DFT results

With PBEsol ΔSCF on r²SCAN+rVV10 geometries, we obtain for a surface Y atom (bonded to 5 O; 1.2 Å below the surface's top heavy atom; one of 3 alike) of bixbyite (Ia-3) Y2O3 with a hydroxylated (111) face carrying bridging OH at an areal density of 3.1 nm⁻² (remark: its lab check passed, but had no case like this; less sure for a transition metal in a compound) a core-level Y 3d5/2 binding-energy shift (relative to the substrate's own line) of 0.10 eV. Calculations on a Y atom (bonded to 6 N and 3 C) of gaseous tris(N,N'-diisopropylformamidinato)yttrium (Y(iPr-fmd)3) (free molecule) with PBEsol ΔSCF on r²SCAN+rVV10 geometries (remark: its lab check passed, but lacked some of these elements; less sure for a transition metal in a compound) yield a core-level Y 3d5/2 binding-energy shift (relative to Y bonded to 15 C in gaseous YCp3) of -0.52 eV.